Calculations on Ta3Fe20B6 (Fm-3m) with r²SCAN yield a closest Fe–B contact distance of 2.14 Å and a closest Ta–Fe contact distance of 2.51 Å.

Calculations on tetragonal TbCrO4 (terbium chromate(V)) (#98) with r²SCAN+U yield a mean Bader atomic volume of terbium of 13.3 Å³, a mean Bader atomic volume of chromium of 7.6 Å³ and a mean Bader atomic volume of oxygen of 14.7 Å³.

Calculations on triclinic In2SiS3 (#2) with r²SCAN+rVV10 yield a closest Si–S contact distance of 2.09 Å and a closest In–S contact distance of 2.82 Å.

Calculations on tetragonal ZrPd9Cu2 (#123) with r²SCAN yield a partial DOS of Zr 4d states at E_F per eV and Zr atom of 0.43, a partial DOS of Pd 4d states at E_F per eV and Pd atom of 0.88 and a partial DOS of Cu 3d states at E_F per eV and Cu atom of 0.18.

With HSE06, we obtain for tetragonal La5PS4 (#139) a computed VBM–CBM gap of 0.00 eV.

Calculations on orthorhombic C5H5NO2 (#19) with r²SCAN+rVV10 yield an electron effective mass along a of 1.9 mₑ, an electron m* (∥ c) of 25 mₑ and an electron effective mass along b of 26 mₑ.

Calculations on orthorhombic Ca2CuF6 (#64) with r²SCAN+U yield a mean net atomic charge of Ca from Bader analysis of 1.70 e, a mean net atomic charge of Cu from Bader analysis of 1.42 e and a mean net atomic charge of F from Bader analysis of -0.80 e.

With r²SCAN+rVV10, we obtain for triclinic C13H16N4O2 (#2) a mean net atomic charge of C from Bader analysis of 0.36 e, a mean net atomic charge of H from Bader analysis of 0.19 e, a mean net atomic charge of O from Bader analysis of -1.25 e and a mean net atomic charge of N from Bader analysis of -1.32 e.